Computed values

Calculations on a Si-for-La substitution adjacent to a N-for-O substitution (Si<sub>La</sub>–N<sub>O</sub>) in hexagonal La<sub>2</sub>O<sub>3</sub> (charge -1, spin 1/2, on the O site with 4 La at a mean 2.39 Å, about C1 symmetry, nucleus: La with 7 O at 2.32 to 2.74 Å, 6.71 Å from the atom with the most spin) with r²SCAN on HSE06 geometries (remark: this charge is never the stable one; the cell is far too small for this state) yield a net spin on the atom (in its Voronoi cell) of 0.007 electrons.

With DD-PBE0 on HSE06 geometries, we obtain for N on the O site adjacent to a C-for-N substitution (N<sub>O</sub>–C<sub>N</sub>) in sinoite (N<sub>2</sub>OSi<sub>2</sub>) (charge +1, spin 1/2, about C1 symmetry, nucleus: Si with 1 O at 1.62 Å and 3 N at 1.72 to 1.76 Å, 5.57 Å from the atom with the most spin) a net spin on the atom (in its Voronoi cell) of 0.004 electrons.